Ca2PbO4 in Pbam
functional: r²SCAN
B0: 118 GPa

Ge7Si9 in P1
functional: r2SCAN+rVV10
B0: 88 GPa